Simulation summary

Compound, Symmetry, Case, Method, Remark, Theoretical largest Eg near the Fermi energy [eV]
Bi2Si3O9, "P63/m, #176", "Co_Bi, substituted fraction x = 1/4", HSE06, doubtful, 2.535